Computed values

Task: estimate the RPBE result for Ba2AlTaO6 [P4/mmm] (+2% biaxial strain in the (001) plane, other dimensions held) (remark: doubtful).
Answer: harmonic average of the effective mass of holes over crystal directions 1.398 m_0

Task: estimate the DFT-LDA result for Cu2GaAlSe4 [I-4] (+3% uniaxial strain along [100]).
Answer: harmonic average of the effective mass of holes over crystal directions 0.150 m_0

Q: What does DFT-LDA give for Mg2Cd2ZnHgTe6 [C2] (-1% biaxial strain in the (100) plane)?
A: The harmonic average of the effective mass of holes over crystal directions is 0.197 m_0, the strain energy is 0.904 meV atom⁻¹ and the average of the two in-plane principal stresses (tension taken as positive) is -0.453 GPa.

Q: What does PBE+D3(BJ) give for Al4TeSe2S [P3, No. 143]?
A: The harmonic average of the effective mass of holes over crystal directions is 0.460 m_0.